DFT results

Within RPBE//rev-vdW-DF2, the elementary step *SiH3CH3 → *SiH2CH3 + *H on Si-terminated C54-TiSi2(111) in the presence of 4.4 preadsorbed CH3CH(CH3)O per nm² (surface cell area 1.36 nm²) (remark: the layer has a lower arrangement that the search missed; the saddle has no imaginary mode on a rigid slab; the surface itself rearranges; counts from the reactant's rearranged layer; the top may be too high, as its layer is in a higher form than the reactant's; the search may have missed a lower arrangement of the layer; a reactant or product has no intact minimum) is found to have a transition-state energy relative to the gas-phase reactant of 2.24 eV.